Calculated properties

With HSE06 + spin-orbit coupling, we obtain for the interface of GaSb0.75As0.25 with AlAs, (001) orientation, at the in-plane lattice constant of In0.296Ga0.704As a barrier height for electrons going from GaSb0.75As0.25 to AlAs of -0.174 eV, a barrier height for holes going from GaSb0.75As0.25 to AlAs of 1.29 eV, a theoretical E_g(GaSb0.75As0.25) of 0.697 eV and a theoretical E_g(AlAs) of 1.81 eV. With HSE06 + spin-orbit coupling, we obtain for Al0.625Ga0.375N/Al0.75Ga0.25N on Al0.3125Ga0.6875N(0001) a barrier height for electrons going from Al0.625Ga0.375N to Al0.75Ga0.25N of 0.187 eV, a theoretical E_g(Al0.625Ga0.375N) of 4.46 eV and a theoretical E_g(Al0.75Ga0.25N) of 4.70 eV. Calculations on the interface of In0.25Ga0.75As0.125Sb0.875 with AlSb0.625As0.375, (001) orientation, at the in-plane lattice constant of GaSb with HSE06 + spin-orbit coupling yield a barrier height for electrons going from In0.25Ga0.75As0.125Sb0.875 to AlSb0.625As0.375 of 0.421 eV, a barrier height for holes going from In0.25Ga0.75As0.125Sb0.875 to AlSb0.625As0.375 of 0.544 eV, a theoretical E_g(In0.25Ga0.75As0.125Sb0.875) of 0.361 eV and a theoretical E_g(AlSb0.625As0.375) of 1.33 eV. Calculations on the interface of Ge with Si0.1875Ge0.75Sn0.0625, (001) orientation, at the in-plane lattice constant of Si0.03Ge0.97 with HSE06 + spin-orbit coupling yield a barrier height for electrons going from Ge to Si0.1875Ge0.75Sn0.0625 of 0.0369 eV, a barrier height for holes going from Ge to Si0.1875Ge0.75Sn0.0625 of 0.0619 eV, a theoretical E_g(Ge) of 0.715 eV and a theoretical E_g(Si0.1875Ge0.75Sn0.0625) of 0.813 eV.